DFT results

According to DFT-HSE06, rhombohedral As1 B1 In1 P1 in #160 has an average DOS within approximately ±0.2 eV of the Fermi level of 0.191 states/eV per atom and a mean Fermi speed of 9.228 10⁵ m/s.
According to DFT-r2SCAN, orthorhombic Hf1 Sn2 in #63 has a reflectance at 589 nm of 55.55 %, a RI at 589 nm of 3.968, an optical constant k at λ = 589 nm of 3.321, a RI at 193 nm of 1.050 and an optical constant k at λ = 193 nm of 2.799.